DFT results

Task: estimate the r2SCAN with a full core hole result for an O atom (neighbours Ga at 1.81 Å (which has 4 O), Ga at 1.84 Å (4 O), In at 2.25 Å (6 O)) in amorphous In-Ga oxide (In:Ga = 1:5) (defect-free, quenched sample 8, 1 eV broadening, energy scale calibrated to ZnO's measured peak) (remark: such values missed their lab check; a learned potential made the glass).
Answer: onset of the O K-edge absorption (where the cross-section reaches 0.25 Mb) 532.56 eV, centroid of the O K-edge absorption (over 528 to 548 eV) 538.66 eV, peak energy of the O K-edge absorption (1st of 2 peaks) 534.2 eV and peak energy of the O K-edge absorption (2nd of 2 peaks) 537.2 eV

Task: estimate the GGA-PBEsol result for the point defect H$_{\mathrm{i}}$ in zinc-blende gallium antimonide (charge +1) (remark: its small supercell probably lowers the symmetry).
Answer: distance from H to Sb (the nearest Sb) 1.78 Å, distance from H to Ga (the nearest Ga) 1.80 Å, distance from H to Sb (the 2nd to 4th nearest Sb) 3.41 Å and distance from H to Ga (the 2nd to 4th nearest Ga) 3.47 Å

Q: What does optB86b-vdW on r2SCAN geometries give for the point defect Li$_{\mathrm{Al}}$ in ScAl (No. 221) (rich limits set by the pure elements or spontaneous vacancies, ignoring other compounds) (remark: not checked against measurements)?
A: The solution energy (Sc-rich, Li from bulk Li) is -0.41 eV and the solution energy (Al-rich, Li from bulk Li) is 0.54 eV.

Q: What does rev-vdW-DF2 give for the reaction SiH3N(CH3)2* → N(CH3)2* + SiH3* on Ru/Si-terminated CsCl-type RuSi(110) precovered with 7.2 Cl per nm² (0.97 nm² cell) (remark: this method missed its lab check on clean surfaces' barriers; the barrier may be too high, as the path starts above the reactants' lowest state; the layer rearranges into a higher form than its reference, and a lower one may exist; only an estimate, as no saddle converged)?
A: The energy of the transition state relative to the gas-phase reactant is 1.57 eV and the energy of the transition state less that on the clean surface, both relative to the gas is 2.56 eV.

Q: What does r2SCAN+rVV10 give for the etch step *Al + *OH + HF(g) + NH3(g) → *Al-F + H2O(g) + NH3(g) (HF turning OH into H2O, with NH3 as the proton's relay) on hydroxylated α-Al2O3(1-102), with 4.1 terminal OH and 4.1 bridging OH per nm² (1.22 nm² cell) (remark: the saddle covers only a later part of the step)?
A: The zero-point correction to the activation barrier (from the start of the path) is -0.05 eV and the zero-point correction to the transition-state energy (relative to the separated reactants) is 0.21 eV.

Q: What does HSE06 hybrid DFT give for the (Y$_{\mathrm{Hf}}$ + Sn$_{\mathrm{Hf}}$) complex in baddeleyite-type hafnium oxide (charge 0, spin 1/2, about C1 symmetry, nucleus: O with 1 Sn at 2.01 Å, 1 Hf at 2.10 Å, 1 O at 2.23 Å and 1 Y at 2.39 Å, 2.23 Å from the atom with the most spin)?
A: The isotropic ¹⁷O hyperfine coupling a is -41.9 MHz, the axial ¹⁷O hyperfine coupling b (A∥ = a + 2b) is -58.2 MHz, the quadrupole coupling eQVzz/h of ¹⁷O is 6.48 MHz, the field-gradient asymmetry η is 0.73, the net spin on the atom (in its Voronoi cell) is 0.357 electrons and the net s spin on the atom (in its PAW sphere) is 0.008 electrons.

Task: estimate the HSE06 ΔSCF on r2SCAN+rVV10 geometries result for a surface Ga atom (bonded to 3 N, and to Cl of the adsorbate; 1.7 Å below the adsorbate-free surface's top heavy atom) beside reacted SiMe3Cl (split into C3H10OSi (with OH from the slab, with no bond to the surface) and Cl (on Ga)) on (10-10)-oriented GaN whose outermost Ga atoms each carry one OH and whose outermost N atoms each carry one H (coverage 1.01 per nm²) (remark: its lab check passed, but had no case like this; its calibration, in a metal, may not carry over; other products may be lower).
Answer: core-level Ga 2p3/2 binding energy (from the vacuum level of the adsorbate-free surface, calibrated to one measured line) 1122.72 eV

Task: estimate the r2SCAN+rVV10//rev-vdW-DF2 result for HCHO adsorbed on Rh(100) (remark: the same calculation in rev-vdW-DF2 missed its lab check on binding energies).
Answer: harmonic free energy of adsorption at 10 Pa (200 °C) -0.59 eV, harmonic free energy of adsorption at 10 Pa (300 °C) -0.32 eV and harmonic free energy of adsorption at 10 Pa (400 °C) -0.06 eV

Q: What does r2SCAN+rVV10 give for Sb_4 adsorbed on pristine β-Si$_3$N$_4$(0001) (lowest form found, unreacted with the surface) (remark: this method missed its lab check; the surface is metastable, as it has a lower form)?
A: The binding energy per atom against isolated adatoms (positive if bound) is 0.90 eV, the binding energy per atom against free atoms (positive if bound) is 3.97 eV and the energy to split into adsorbed clusters of 2 and 2 atoms is 0.84 eV.

Q: What does r2SCAN ΔSCF give for an In atom (with a share of the trapped electrons; neighbours O at 2.09, 2.27, 2.30, 2.46 and 2.50 Å; nearest metal In at 2.85 Å; 2.3 Å from the defect) at an O vacancy (charge 0; the missing O was bonded to 3 In and 1 Ga; nearest metals In at 1.7 Å, In at 2.3 Å, Ga at 2.5 Å, Ga at 2.8 Å and In at 2.8 Å) in In-Ga-Zn oxide (amorphous, 2:3:1 metal atomic ratio) (remark: not checked against measurements; a learned potential made the glass)?
A: The core-level In 3d binding-energy shift (relative to its element's mean in the defect-free film) is -0.53 eV.

Q: What does DD-PBE0 on HSE06 geometries give for the (Zr$_{\mathrm{La}}$ + Hf$_{\mathrm{La}}$) complex in A-lanthanum oxide (charge +1, spin 1/2, about Cs symmetry, nucleus: Zr with 5 O at 2.05 to 2.16 Å, part of the defect and with the most spin) (remark: this charge is never the stable one)?
A: The net spin on the atom (in its Voronoi cell) is 0.183 electrons.

Task: estimate the r2SCAN+rVV10 result for a C atom (bonded to N and 3 C; one of 2 alike) of intact adsorbed SiH2(NHtBu)2 on bare MgO(100) surface (coverage 0.71 per nm²).
Answer: bond length C-N 1.49 Å, bond length C-C 1.53 Å and height above the adsorbate-free surface's top heavy atom 3.5 Å